Calculated properties

vacancy-ordered double perovskite rubidium hexabromostannate, (111) surface plane, film 6.1 angstroms in thickness by HSE06@PBE → IP 7.20 eV
trigonal indium gallium selenide (InGaSe₂) (space group No. 164), 2D sheet, 3 monolayers by DFT-LDA (remark: doubtful) → IP 5.55 eV
PbCaH4 (space group Pmn21), (100) surface, 9.0 Å film by DFT (PBEsol) → IP 3.17 eV
orthorhombic gallium aluminum phosphide (Ga₂AlP₃) (space group No. 44), (010) surface plane, film 5.8 angstroms in thickness by DFT (PBE) → IP 5.58 eV
2H-aluminium phosphide, (101̄0) surface plane, film 13.4 angstroms in thickness by DFT (PBEsol) → IP 5.70 eV
monoclinic tungsten molybdenum selenide (WMoSe₄) (space group No. 12), 2D sheet, 2 monolayers by DFT-LDA → IP 5.39 eV
Y2SSe2 (space group P-6m2), (11-20) surface, 6.6 Å film by DFT (PBE) → IP 3.68 eV
trigonal AlBN₂ (space group No. 156), (112̄0) surface plane, film 7.1 angstroms in thickness by PBE0@PBE → IP 6.18 eV
monoclinic Sb₄S₃Te₃ (space group No. 8), 2D sheet, 2 monolayers by vdW-DF-C09 (remark: doubtful) → IP 4.66 eV
body-centered tetragonal zinc(II) oxide, (110) surface plane, film 13.7 angstroms in thickness by DFT (PBEsol) → IP 5.98 eV; vs measured: ZnO (P63mc): ionisation energy 7.7 eV (hole-blocking layer, quoted as HOMO level)
Al4As3Sb (space group Cm), (010) surface, 8.2 Å film by HSE06@PBE → IP 5.58 eV
orthorhombic SnGeO₄ (space group No. 65), (010) surface plane, film 6.6 angstroms in thickness by DFT (PBE) → IP 7.90 eV